Computed values

[r²SCAN+rVV10] triclinic rubidium thallium copper chloride Rb2TlCu2Cl6 (space group P-1): density of states at the Fermi energy including spin-orbit interaction = 0.46 per eV per atom
[DFT (r2SCAN)] triclinic Au-Al-Bi compound Au3AlBi (space group P-1): density of states at the Fermi energy including spin-orbit interaction = 0.29 per eV per atom
[r²SCAN+rVV10] monoclinic Sc3I7Cl (space group Cm): density of states at the Fermi energy including spin-orbit interaction = 0.38 per eV per atom
[DFT (r2SCAN)] orthorhombic Tm-Ni-Sn compound Tm2NiSn6 (space group Cmmm): density of states at the Fermi energy including spin-orbit interaction = 0.32 per eV per atom
[DFT (r2SCAN)] tetragonal Hf-Mn-Fe compound Hf3MnFe2 (space group P4/mmm): density of states at the Fermi energy including spin-orbit interaction = 0.67 per eV per atom, binding energy per atom relative to free atoms (SOC included) = 5.19 eV per atom
[DFT (r2SCAN)] tetragonal lanthanum gallium telluride La5Ga2Te (space group I4/mcm): density of states at the Fermi energy including spin-orbit interaction = 0.90 per eV per atom
[DFT (r2SCAN)] tetragonal Ni-Cu-Au compound NiCu4Au3 (space group I4/mmm): density of states at the Fermi energy including spin-orbit interaction = 0.31 per eV per atom
[DFT (r2SCAN)] tetragonal Ca-Au-Zn compound CaAu2Zn2 (space group P4/nmm): density of states at the Fermi energy including spin-orbit interaction = 0.36 per eV per atom
[DFT (r2SCAN)] Pd5Pt6Cu (space group Immm): density of states at the Fermi energy including spin-orbit interaction = 1.53 per eV per atom
[r²SCAN+rVV10] hexagonal Tb-Cu-Bi compound Tb5CuBi3 (space group P-62m) (remark: 4f levels left out): density of states at the Fermi energy including spin-orbit interaction = 0.78 per eV per atom
[DFT (r2SCAN)] LiAcPu2N4 (space group Cmcm): density of states at the Fermi energy including spin-orbit interaction = 0.22 per eV per atom
[DFT (r2SCAN)] Sr2MgIr3Sb4 (space group P-4m2): density of states at the Fermi energy including spin-orbit interaction = 0.49 per eV per atom
[DFT (r2SCAN)] CoSnSb (space group F-43m): density of states at the Fermi energy including spin-orbit interaction = 0.50 per eV per atom
[DFT (r2SCAN)] tetragonal Mg-Pd-Au compound MgPd4Au4 (space group I4/mmm): density of states at the Fermi energy including spin-orbit interaction = 0.33 per eV per atom
[DFT (r2SCAN)] tetragonal hafnium cobalt germanide HfCo4Ge6 (space group I-42m): density of states at the Fermi energy including spin-orbit interaction = 0.51 per eV per atom
[DFT (r2SCAN)] orthorhombic Ti-Mn-Ir compound Ti5MnIr6 (space group Immm): density of states at the Fermi energy including spin-orbit interaction = 0.57 per eV per atom, binding energy per atom relative to free atoms (SOC included) = 6.29 eV per atom